Simulation summary

formula	symmetry	method	relative energy vs. the I-42d polymorph [meV/atom]
CuInS2	P3m1	PBEsol	74.45